{"compound": "Fe1 Mn2 Rh9", "space_group": "P4/mmm, No. 123", "method": "r2SCAN+SOC", "magnetocrystalline anisotropy constant [MJ/m³]": -0.42, "magnetic anisotropy energy (MAE) [meV per magnetic atom]": -0.14}
{"compound": "Co3 Fe1 S8", "space_group": "R-3, No. 148", "method": "r2SCAN+SOC", "magnetocrystalline anisotropy constant [MJ/m³]": 0.048, "magnetic anisotropy energy (MAE) [meV per magnetic atom]": 0.016, "anisotropy field [T]": 0.57, "dimensionless magnetic hardness (κ)": 1.16, "theoretical maximum energy product [kJ/m³]": 9}
{"compound": "Sr2MnPd3Ge4", "space_group": "P-4m2", "method": "r2SCAN+SOC", "magnetocrystalline anisotropy constant [MJ/m³]": 0.098, "magnetic anisotropy energy (MAE) [meV per magnetic atom]": 0.12}
{"compound": "Co6 Ga1 Mn5", "space_group": "Cmmm, No. 65", "method": "r2SCAN+SOC", "magnetocrystalline anisotropy constant [MJ/m³]": 0.062, "magnetic anisotropy energy (MAE) [meV per magnetic atom]": 0.0048, "anisotropy field [T]": 0.091, "dimensionless magnetic hardness (κ)": 0.16, "theoretical maximum energy product [kJ/m³]": 116}
{"compound": "Cu3 Pd12 Pt1", "space_group": "P4/mmm, No. 123", "method": "r2SCAN+SOC", "magnetocrystalline anisotropy constant [MJ/m³]": -0.46, "magnetic anisotropy energy (MAE) [meV per magnetic atom]": -0.082}
{"compound": "MnNi4Ir", "space_group": "Cmmm", "method": "r2SCAN+SOC", "magnetocrystalline anisotropy constant [MJ/m³]": 0.84, "magnetic anisotropy energy (MAE) [meV per magnetic atom]": 0.074, "anisotropy field [T]": 1.9, "dimensionless magnetic hardness (κ)": 0.93, "theoretical maximum energy product [kJ/m³]": 243}
{"compound": "As2 B1 Fe1 O6", "space_group": "C2/c, No. 15", "method": "r2SCAN+SOC", "magnetocrystalline anisotropy constant [MJ/m³]": 0.065, "magnetic anisotropy energy (MAE) [meV per magnetic atom]": 0.052}
{"compound": "Zr6MnAg", "space_group": "I4/mmm", "method": "r2SCAN+SOC", "magnetocrystalline anisotropy constant [MJ/m³]": 0.051, "magnetic anisotropy energy (MAE) [meV per magnetic atom]": 0.054}
{"compound": "Fe2 Hf1 Sn1", "space_group": "Fm-3m, No. 225", "method": "r2SCAN+SOC", "magnetocrystalline anisotropy constant [MJ/m³]": 4.15, "magnetic anisotropy energy (MAE) [meV per magnetic atom]": 0.81}
{"compound": "KGdTe4", "space_group": "P4/nbm", "method": "r2SCAN+SOC", "magnetocrystalline anisotropy constant [MJ/m³]": 0.19, "magnetic anisotropy energy (MAE) [meV per magnetic atom]": 0.24}
{"compound": "Cu3 Mn1 Pt12", "space_group": "P4/mmm, No. 123", "method": "r2SCAN+SOC", "magnetocrystalline anisotropy constant [MJ/m³]": -1.50, "magnetic anisotropy energy (MAE) [meV per magnetic atom]": -2.2}
{"compound": "Ni5 Sc1", "space_group": "P6/mmm, No. 191", "method": "r2SCAN+SOC", "magnetocrystalline anisotropy constant [MJ/m³]": 0.24, "magnetic anisotropy energy (MAE) [meV per magnetic atom]": 0.022, "anisotropy field [T]": 2.1}
{"compound": "NbFePd4", "space_group": "Pmmm", "method": "r2SCAN+SOC", "magnetocrystalline anisotropy constant [MJ/m³]": 0.080, "magnetic anisotropy energy (MAE) [meV per magnetic atom]": 0.045}
{"compound": "Co1 Cu3 Ti8", "space_group": "P4/mmm, No. 123", "method": "r2SCAN+SOC", "magnetocrystalline anisotropy constant [MJ/m³]": -0.013, "magnetic anisotropy energy (MAE) [meV per magnetic atom]": -0.015}
{"compound": "As1 O4 V1", "space_group": "P2_1/c, No. 14", "method": "r2SCAN+SOC", "magnetocrystalline anisotropy constant [MJ/m³]": 0.042, "magnetic anisotropy energy (MAE) [meV per magnetic atom]": 0.018}
{"compound": "Hf1 Te4 V1", "space_group": "P2/m, No. 10", "method": "r2SCAN+SOC", "magnetocrystalline anisotropy constant [MJ/m³]": 0.030, "magnetic anisotropy energy (MAE) [meV per magnetic atom]": 0.033}